First-principles data

A neutral Co-on-Zn antisite defect in ZnCo3Si5 (No. 156) (36-atom cell) was studied in PBE, where its mean outward displacement of first-shell atoms from the defect site equals -0.059 Å and its maximum atomic displacement in the host lattice equals 0.138 Å. The neutral Si vacancy (site 3 of 7) in W2Ta2GeSi7 (No. 44) (24-atom cell) was studied in PBE, where its mean outward displacement of first-shell atoms from the defect site equals -0.011 Å and its maximum atomic displacement in the host lattice equals 0.159 Å. Within PBEsol, a neutral Ti vacancy (site 2 of 2) in HfZrTi2O8 (P2) (24-atom cell) is found to have a mean outward displacement of first-shell atoms from the defect site of 0.331 Å and a maximum atomic displacement in the host lattice of 0.660 Å. The neutral Y vacancy in Sc3YO6 (No. 146) (40-atom cell) was studied in PBEsol, where its mean outward displacement of first-shell atoms from the defect site equals 0.283 Å and its maximum atomic displacement in the host lattice equals 0.334 Å. The neutral F vacancy (next to 2 Mg and 1 Zn) in ordered Mg0.5Zn0.5F2 (No. 65) (under -2% of biaxial strain in the (001) plane ({001} on the underlying tetragonal axes), 24-atom cell) was studied in PBE, where its mean outward displacement of first-shell atoms from the defect site equals -0.064 Å and its maximum atomic displacement in the host lattice equals 0.459 Å. The neutral C vacancy (next to 5 Hf and 1 Zr) in Zr2Hf3C2N3 (No. 8) (30-atom cell) was studied in PBE, where its mean outward displacement of first-shell atoms from the defect site equals 0.085 Å and its maximum atomic displacement in the host lattice equals 0.095 Å. Within PBE, the neutral Be vacancy (10-fold site) in TiBe12 (No. 12) (26-atom cell) is found to have a mean outward displacement of first-shell atoms from the defect site of -0.020 Å and a maximum atomic displacement in the host lattice of 0.086 Å. Within r2SCAN, the neutral Pd vacancy in Zn3Pd (No. 187) (36-atom cell) is found to have a mean outward displacement of first-shell atoms from the defect site of -0.063 Å and a maximum atomic displacement in the host lattice of 0.092 Å. Within PBE, the neutral O vacancy (site 4 of 6) in Gd3LaO6 (No. 6) (30-atom cell) (remark: doubtful: the result may have an error that comes from the set-up or the analysis) is found to have a mean outward displacement of first-shell atoms from the defect site of 0.013 Å. A neutral Ni-on-Al antisite defect in Al2NiRu (No. 123) (32-atom cell) was studied in PBEsol, where its mean outward displacement of first-shell atoms from the defect site equals -0.015 Å and its maximum atomic displacement in the host lattice equals 0.076 Å. A neutral Cr-on-W antisite defect in Cr2WSi6 (No. 21) (36-atom cell) was studied in PBEsol, where its mean outward displacement of first-shell atoms from the defect site equals -0.045 Å and its maximum atomic displacement in the host lattice equals 0.055 Å. A neutral Mo vacancy in Ti2NbMoN4 (P-3m1) (32-atom cell) was studied in r2SCAN, where its mean outward displacement of first-shell atoms from the defect site equals 0.057 Å and its maximum atomic displacement in the host lattice equals 0.195 Å.